Simulation summary

* monoclinic F6SnZr in P2/c: HSE06 hybrid DFT computed band-gap energy 5.0 eV